VNbC2 [Pmm2] was studied in PBEsol, where its transverse acoustic velocity vT in polycrystalline form equals 3.394 km/s and its Debye temperature (elastic) equals 525.4 K.
BaSr2Pb3Se4S2 [C2] was studied in PET-MAD-S 1.6 (machine-learned potential), where its transverse acoustic velocity vT in polycrystalline form equals 2.144 km/s and its Debye temperature (elastic) equals 227.6 K.